DFT results

Calculations on a (110) film of Ni2CuSb (about 10 Å thick, with Au for the outermost Cu) with MS-PBEl yield an average DOS within approximately ±0.2 eV of the Fermi level of 0.576 states/eV per atom.

With DFT (PBEsol), we obtain for MgSc2Ir (1 1 0) [P4/mmm] (13.2 Å film) an average DOS within approximately ±0.2 eV of the Fermi level of 0.672 states/eV per atom.

Calculations on CrPdAs (0 0 1) [Pnma] (7.5 Å film) with HSE06 hybrid DFT yield an average DOS within approximately ±0.2 eV of the Fermi level of 0.398 states/eV per atom and a spin polarization near the Fermi level of 26.81 %.

With DFT-LDA, we obtain for BaMg5Ga2 (0 1 0) [Immm] (12.2 Å film) (remark: doubtful) an average DOS within approximately ±0.2 eV of the Fermi level of 0.486 states/eV per atom.

With r2SCAN+SOC, we obtain for the (110) surface of ScZrRuGa [P4mm] (6.9 Å film) an average DOS within approximately ±0.2 eV of the Fermi level of 0.806 states/eV per atom.

With r2SCAN meta-GGA, we obtain for YRu2CP [Cmcm] an average DOS within approximately ±0.2 eV of the Fermi level of 0.314 states/eV per atom.

Calculations on Mn3Au4 [I4/mmm] with AM05 (remark: not the ground state) yield an average DOS within approximately ±0.2 eV of the Fermi level of 0.606 states/eV per atom, a spin polarization near the Fermi level of -43.28 % and a largest local spin magnetic moment μ_spin of 3.896 μ_B.

Calculations on Au5Cu [Amm2] with r2SCAN meta-GGA yield an average DOS within approximately ±0.2 eV of the Fermi level of 0.291 states/eV per atom.

Calculations on the (10-10) surface of La2Pd4InAl [P-3m1] (11.7 Å film) with r2SCAN+rVV10 (remark: doubtful) yield an average DOS within approximately ±0.2 eV of the Fermi level of 0.557 states/eV per atom.

Calculations on the (10-10) surface of Ti3MoRh2 [P-3m1] (3.8 Å film) with DFT (PBEsol) yield an average DOS within approximately ±0.2 eV of the Fermi level of 1.006 states/eV per atom.

With HISS, we obtain for CuIn (1 0 0) [I4/m] (4.7 Å film) an average DOS within approximately ±0.2 eV of the Fermi level of 0.351 states/eV per atom.

With r2SCAN meta-GGA, we obtain for the (110) surface of BaCd [Pm-3m] (11.7 Å film) an average DOS within approximately ±0.2 eV of the Fermi level of 0.923 states/eV per atom.

With r2SCAN meta-GGA, we obtain for the (110) surface of BeCu [Pm-3m] (15.1 Å film) an average DOS within approximately ±0.2 eV of the Fermi level of 0.282 states/eV per atom.

With HSE06 hybrid DFT, we obtain for RhCu3Ga3 (0001) [P6_3/m] (4.1 Å film) an average DOS within approximately ±0.2 eV of the Fermi level of 0.640 states/eV per atom.

With r2SCAN meta-GGA, we obtain for RhCo2Ni [P3m1] an average DOS within approximately ±0.2 eV of the Fermi level of 0.817 states/eV per atom, a mean Fermi speed of 3.569 10⁵ m/s, a spin polarization near the Fermi level of -57.93 % and a largest local spin magnetic moment μ_spin of 1.930 μ_B.

Calculations on NbSiSb (1 0 0) [P4/nmm] (9.1 Å film) with DFT (PBEsol) yield an average DOS within approximately ±0.2 eV of the Fermi level of 0.557 states/eV per atom.